At the a learned potential, on a structure that the potential relaxed and DFT didn't level, monoclinic NiKO₂ [C2/m] shows a volume after relaxation with a machine-learning interatomic potential instead of DFT of 11.55 A^3/atom, an E_f (MLIP energy and geometry, not DFT-relaxed) of -1.264 eV/atom and a MLP-predicted formation energy with respect to competing phases for a structure relaxed by the MLP only, without DFT of 66 meV atom⁻¹. At the r2SCAN+rVV10 level, KH4Cl5 [P4/nmm] shows a density of 1.53 g/cm^3 and a cohesive energy Ec of 2.63 eV/atom. At the PBE level, tetragonal TlCsF₄ [P4/mmm] shows an E_f of -2.15 eV/atom. According to HSE06, GeAs2Te4 [R-3m] has an Eg^HSE06 of 0.45 eV.